{"compound": "ordered Hf0.5Zr0.5O2", "space_group": "Pc", "system": "Au(Hf) center, polar orthorhombic phase, Hf and Zr in alternate (001) planes, charge -2, spin 1/2, about C1 symmetry, nucleus: O with 1 Zr at 2.07 Å, 1 Hf at 2.08 Å and 1 Au at 2.09 Å, 2.09 Å from the atom with the most spin", "method": "PBEsol on HSE06 geometries", "¹⁷O isotropic hyperfine coupling constant [MHz]": -55.1, "anisotropic ¹⁷O hyperfine coupling constant b (A∥ = a + 2b) [MHz]": -16.5, "¹⁷O quadrupolar coupling constant CQ [MHz]": -4.56, "Voronoi atomic spin population ρ [electrons]": 0.107}
{"compound": "α-quartz GeO2", "space_group": "P3121", "system": "Hf(Ge)-P(Ge) complex, charge 0, spin 1/2, about C1 symmetry, nucleus: O with 2 Ge at 1.73 to 1.79 Å, 1.79 Å from the atom with the most spin, the higher in isotropic coupling's size of 2 such", "method": "DFT-HSE06", "remark": "this charge is never the stable one", "¹⁷O isotropic hyperfine coupling constant [MHz]": -128, "anisotropic ¹⁷O hyperfine coupling constant b (A∥ = a + 2b) [MHz]": -11.4, "¹⁷O quadrupolar coupling constant CQ [MHz]": -7.87, "asymmetry parameter of the electric-field-gradient (EFG) tensor": 0.46, "Voronoi atomic spin population ρ [electrons]": 0.080, "local s-channel spin population (PAW-sphere projection) [electrons]": 0.014}
{"compound": "alpha-quartz SiO2", "space_group": "P3221", "system": "B on Si's site next to S on O's site, charge +2, spin 1/2, about C1 symmetry, nucleus: O with 2 Si at 1.59 to 1.63 Å, 3.81 Å from the atom with the most spin", "method": "PBEsol on HSE06 geometries", "¹⁷O isotropic hyperfine coupling constant [MHz]": -4.39, "anisotropic ¹⁷O hyperfine coupling constant b (A∥ = a + 2b) [MHz]": -1.07, "¹⁷O quadrupolar coupling constant CQ [MHz]": -5.31, "Voronoi atomic spin population ρ [electrons]": 0.006}
{"compound": "θ-Al2O3", "system": "N(O)-N(O) complex, charge -1, spin 1/2, on the O site with 3 Al at a mean 1.79 Å and the O site with 3 Al at a mean 1.79 Å, about C2h symmetry, nucleus: O with 3 Al at 1.78 to 1.87 Å, 2.92 Å from the atom with the most spin, mean of 4 alike", "method": "r2SCAN on HSE06 geometries", "remark": "this charge is never the stable one; in a test radical the isotropic part was over 25% off the all-electron value", "¹⁷O isotropic hyperfine coupling constant [MHz]": -2.62, "anisotropic ¹⁷O hyperfine coupling constant b (A∥ = a + 2b) [MHz]": -1.28}
{"compound": "monoclinic O2Zr", "system": "Ga(Zr)-N(O) complex, charge -1, spin 1/2, on the O site with 3 Zr at a mean 2.09 Å, about C1 symmetry, nucleus: O with 1 Ga at 1.93 Å and 2 Zr at 2.01 to 2.13 Å, 2.82 Å from the atom with the most spin", "method": "DFT-HSE06", "remark": "this charge is never the stable one", "¹⁷O isotropic hyperfine coupling constant [MHz]": -4.07, "anisotropic ¹⁷O hyperfine coupling constant b (A∥ = a + 2b) [MHz]": -2.08, "¹⁷O quadrupolar coupling constant CQ [MHz]": -1.98, "asymmetry parameter of the electric-field-gradient (EFG) tensor": 0.37, "Voronoi atomic spin population ρ [electrons]": 0.011, "local s-channel spin population (PAW-sphere projection) [electrons]": 0.001}
{"compound": "ferroelectric orthorhombic HfO2", "system": "Al(Hf)-H(i) complex, charge -1, spin 1/2, about C1 symmetry, nucleus: O with 1 H at 0.98 Å, 1 Al at 1.95 Å and 2 Hf at 2.37 to 2.40 Å, 2.37 Å from the atom with the most spin", "method": "PBEsol on HSE06 geometries", "remark": "this charge is never the stable one; the electron may be partly the host's own", "¹⁷O isotropic hyperfine coupling constant [MHz]": -36.1, "anisotropic ¹⁷O hyperfine coupling constant b (A∥ = a + 2b) [MHz]": -0.97, "¹⁷O quadrupolar coupling constant CQ [MHz]": -4.42, "Voronoi atomic spin population ρ [electrons]": 0.050}
{"compound": "rock salt MgO", "system": "Sc(Mg) center, charge 0, spin 1/2, about D4h symmetry, nucleus: O with 5 Mg at 2.02 to 2.11 Å and 1 Sc at 2.21 Å, 2.21 Å from the atom with the most spin, mean of 4 alike", "method": "PBEsol on HSE06 geometries", "remark": "not a gapped ground state in this method", "¹⁷O isotropic hyperfine coupling constant [MHz]": -17.1, "anisotropic ¹⁷O hyperfine coupling constant b (A∥ = a + 2b) [MHz]": -2.41, "¹⁷O quadrupolar coupling constant CQ [MHz]": -0.33, "Voronoi atomic spin population ρ [electrons]": 0.024}
{"compound": "cubic O3Y2", "space_group": "Ia-3", "system": "O(i)-O(i) complex, charge -1, spin 1/2, about C1 symmetry, nucleus: O with 1 O at 1.46 Å and 3 Y at 2.21 to 2.39 Å, part of the defect, 5.63 Å from the atom with the most spin", "method": "DFT-HSE06", "remark": "this charge is never the stable one", "¹⁷O isotropic hyperfine coupling constant [MHz]": -0.03, "anisotropic ¹⁷O hyperfine coupling constant b (A∥ = a + 2b) [MHz]": -0.16, "¹⁷O quadrupolar coupling constant CQ [MHz]": -18.3, "asymmetry parameter of the electric-field-gradient (EFG) tensor": 0.04, "Voronoi atomic spin population ρ [electrons]": 0.000}
{"compound": "monoclinic Ga2O3", "system": "Fe(Ga)-Mg(Ga) complex, charge -1, spin 5/2, on the Ga site with 6 O at a mean 2.00 Å and the Ga site with 6 O at a mean 2.00 Å, about C1 symmetry, nucleus: O with 3 Ga at 1.85 to 2.09 Å and 1 Fe at 2.07 Å, 2.07 Å from the atom with the most spin", "method": "PBEsol on HSE06 geometries", "¹⁷O isotropic hyperfine coupling constant [MHz]": -10.0, "anisotropic ¹⁷O hyperfine coupling constant b (A∥ = a + 2b) [MHz]": -3.01, "¹⁷O quadrupolar coupling constant CQ [MHz]": -2.78, "Voronoi atomic spin population ρ [electrons]": 0.099}
{"compound": "HfO4Si", "space_group": "I41/amd", "system": "Mn(Hf) center, charge +1, spin 2, about Cs symmetry, nucleus: O with 1 Si at 1.66 Å and 1 Hf at 2.16 Å, 2.92 Å from the atom with the most spin", "method": "r2SCAN on HSE06 geometries", "remark": "the ground state is unsure; in a test radical the isotropic part was over 25% off the all-electron value", "¹⁷O isotropic hyperfine coupling constant [MHz]": -19.8, "anisotropic ¹⁷O hyperfine coupling constant b (A∥ = a + 2b) [MHz]": -24.3}
{"compound": "zircon-type O4SiZr", "system": "N(O)-P(Si) complex, charge -1, spin 1/2, about C1 symmetry, nucleus: O with 1 P at 1.55 Å and 2 Zr at 2.25 to 2.27 Å, 2.27 Å from the atom with the most spin", "method": "DFT-HSE06", "remark": "this charge is never the stable one", "¹⁷O isotropic hyperfine coupling constant [MHz]": 6.29, "anisotropic ¹⁷O hyperfine coupling constant b (A∥ = a + 2b) [MHz]": -1.17, "¹⁷O quadrupolar coupling constant CQ [MHz]": -5.22, "asymmetry parameter of the electric-field-gradient (EFG) tensor": 0.46, "Voronoi atomic spin population ρ [electrons]": 0.038, "local s-channel spin population (PAW-sphere projection) [electrons]": -0.001}
{"compound": "rutile O2Ti", "space_group": "P42/mnm", "system": "Pt(Ti) center, charge +2, spin 1, about C1 symmetry, nucleus: O with 1 Pt at 1.91 Å and 2 Ti at 2.14 to 2.16 Å, with the most spin, mean of 2 alike", "method": "r2SCAN on HSE06 geometries", "remark": "in a test radical the isotropic part was over 25% off the all-electron value", "¹⁷O isotropic hyperfine coupling constant [MHz]": -28.7, "anisotropic ¹⁷O hyperfine coupling constant b (A∥ = a + 2b) [MHz]": -36.0}
{"compound": "antiferrodistortive O3SrTi", "system": "Rh(Ti) center, charge 0, spin 1/2, about C1 symmetry, nucleus: O with 1 Ti at 1.95 Å, 1 Rh at 1.96 Å and 3 Sr at 2.68 to 2.76 Å, 1.96 Å from the atom with the most spin, mean of 2 alike", "method": "r2SCAN on HSE06 geometries", "remark": "some of the distortion may be the host's own; in a test radical the isotropic part was over 25% off the all-electron value", "¹⁷O isotropic hyperfine coupling constant [MHz]": -7.60, "anisotropic ¹⁷O hyperfine coupling constant b (A∥ = a + 2b) [MHz]": -11.0}